First-principles data

When MoO$_{2}$Cl$_{2}$ adsorbed on the Mo(110) surface precovered with 5.3 × 10^14 H atoms/cm² (1.12 nm² of surface per periodic cell) is calculated with rev-vdW-DF2 (remark: it may split as it lands), the q$_{Bader}$(ads) is -2.24 e, the work-function difference between the surface with and without the adsorbate is 0.03 eV and the maximum harmonic vibrational wavenumber of the adsorbate is 504 1/cm.

When NO on a-Si$_{3}$N$_{4}$ with 4.3 NH$_{2}$ and 4.3 NH per nm² (non-dissociative adsorption, θ = 0.86 nm⁻²) is calculated with r2SCAN+rVV10 (remark: one small patch, and a learned potential made the glass; the surface is metastable, as it has a lower form), the total Bader charge summed over the adsorbate atoms, net of nuclear charge is -0.14 e, the change in vacuum level on adsorption is 0.19 eV and the absolute Hirshfeld spin moment of the adsorbate is 0.98 Bohr magnetons.